tetragonal In4PdCa5 [P4/mmm]; r2SCAN; ρλ along the worst axis 15.9 ×10⁻¹⁶ Ω m²
ZrTa2Ga4 [I4/mmm]; r2SCAN; shear modulus of elasticity 90.0 GPa; elastic modulus 226 GPa; Poisson's ratio σ 0.25; mass density 10.3 g/cc; bulk modulus (K) 152 GPa; elastic anisotropy (universal index) 0.43